Formula & System & Functional & Remark & Offset of the solid's Fermi-referenced Zr 3d binding energy from the vacuum-referenced Zr 3d ionization energy of gaseous ZrF4 [eV] \\
\hline
a-ZrO2 between two TiN(001) contacts (5.2 extra O/nm²) & Zr atom (bonded to 7 O at 2.06 to 2.34 Å and 1 N at 2.64 Å; 2.5 Å into the amorphous ZrO2 from the electrode's outer plane) in a stack & r²SCAN ΔSCF & atoms' shifts narrowly missed their lab check; one small model of the interface; the oxide's binding energies are probably too high & -9.27 \\